Simulation summary

We ran scalar-relativistic CCSD(T) on the indium–lutetium neutral-atom pair in isolation (pair energy minus the sum of the isolated-atom energies, lowest state found) (remark: not checked against measurements) and found that its interatomic potential energy U(r) at r = 1 Å is 257.2 eV, its interatomic potential energy U(r) at r = 1.1 Å is 166.8 eV, its interatomic potential energy U(r) at r = 1.2 Å is 110.4 eV, its interatomic potential energy U(r) at r = 1.3 Å is 74.06 eV, its interatomic potential energy U(r) at r = 1.4 Å is 50.08 eV and its interatomic potential energy U(r) at r = 1.5 Å is 34.01 eV.